Calculated properties

r2SCAN+D4 gives Pt (Fm-3m, no. 225) a Pt spin magnetic moment m_s of 0.00 Bohr magnetons.